DFT results

We ran PBEsol on HfFe2Pd9 (P4/mmm) ((110) biaxial strain, ε = +1%) and found that its total magnetic moment per atom is 0.72 μ_B/atom.
When Ti6Sc2N (P-3m1) is calculated with HSE06, the formation energy from the elements is -0.42 eV per atom.
When V3Se2Te4 (P3m1) (non-spin-polarized) is calculated with r2SCAN+D3(BJ), the volume per atom is 23.8 Å³ per atom.
When Rh7Sn (Fm-3m) is calculated with RPA@r2SCAN (remark: doubtful: it includes the strain energy of another functional's geometry), the formation energy from the elements is -0.15 eV per atom.